Sr₄CuO₅ (#71) was studied in HSE06, where its theoretical least direct gap equals 3.55 eV and its density equals 5.26 g/cm³. B3 MgSe was studied in HSE06, where its theoretical least direct gap equals 3.62 eV. As measured, it has a band gap of 4.0 eV (zincblende). LaPtNbO₆ (#14) was studied in r2SCAN, where its theoretical least direct gap equals 1.83 eV. Within r2SCAN+U, ZnCoO2 (P3m1) is found to have a theoretical least direct gap of 1.22 eV. Within HSE06, NaGaH₄ (#14) is found to have a theoretical least direct gap of 3.75 eV. Bi2IrVTe6 (Pc) was studied in r2SCAN+rVV10, where its theoretical least direct gap equals 0.73 eV. CrP₂N₅ (#129) was studied in r2SCAN+rVV10, where its theoretical least direct gap equals 2.00 eV. Within r2SCAN, VO(PO₄) (#63) is found to have a theoretical least direct gap of 0.85 eV. Sn₃Se₇ (#2) was studied in r2SCAN+rVV10, where its theoretical least direct gap equals 0.36 eV. Within HSE06, Tl₃In₂O₅(OH)₅ (#31) is found to have a theoretical least direct gap of 1.80 eV and a theoretical band gap with spin-orbit coupling of 1.78 eV. Within HSE06, Ba₄SrO₅ (#87) is found to have a theoretical least direct gap of 3.49 eV. SrB₂O₃(OH)₂ (#13) was studied in HSE06, where its theoretical least direct gap equals 6.91 eV. CoHfSnO₆ (#18) was studied in r2SCAN+U+rVV10, where its theoretical least direct gap equals 1.66 eV. Within HSE06, La₂MgGeO₆ (#43) is found to have a theoretical least direct gap of 5.31 eV. ClF₅ (#62) was studied in HSE06, where its theoretical least direct gap equals 5.61 eV. In₂AlAsP₂ (#9) was studied in r2SCAN+rVV10, where its theoretical least direct gap equals 1.51 eV.